DFT results

| crystal | symmetry | method | result | experiment |
|---|---|---|---|---|
| In4SbN3 | P-43m, #215 | DFT-PBEsol | mass per unit volume 6.665 g/cm^3; average nearest-neighbour interatomic distance 2.293 Å; unit cell dimension a 5.374 Å; average nearest-neighbor distance around Sb (CN = 4) 2.630 Å; average nearest-neighbor distance around N (CN = 4) 2.244 Å | - |
| LiGaS2 | I-42d, #122 | DFT-PBEsol | mass per unit volume 2.967 g/cm^3; average nearest-neighbour interatomic distance 2.312 Å; unit cell dimension a 5.554 Å; unit-cell parameter c 10.22 Å; mean S-site bond distance (CN = 4) 2.344 Å | LiGaS2 (Pna21): density 2.94 g/cm³ (calculated X-ray density) |
| Lu3InP | Pm-3m, #221 | DFT-PBEsol | mass per unit volume 8.732 g/cm^3; average nearest-neighbour interatomic distance 2.725 Å; unit cell dimension a 5.034 Å; mean P-site bond distance (CN = 6) 2.517 Å | - |
| BaPbSe2 | P4/mmm, #123 | DFT-PBEsol | mass per unit volume 6.538 g/cm^3; average nearest-neighbour interatomic distance 3.170 Å; average nearest-neighbor distance around Ba (CN = 6) 3.172 Å; average nearest-neighbor distance around Pb (CN = 6) 3.172 Å | - |